Calculated properties

## PbCl2, sheet, ε_biax = +4.5% in plane
PET-OMat-S (machine-learned potential) results
energy relative to the unstrained cell: 14.68 meV/atom
mean in-plane stress, positive in tension: 0.880 N/m

## tetragonal Ru6NbTa (P4/mmm), ε_biax = +0.8% in the (001) plane
DFT-PBE results
density of states within about 0.2 eV of the Fermi level: 1.114 states/eV per atom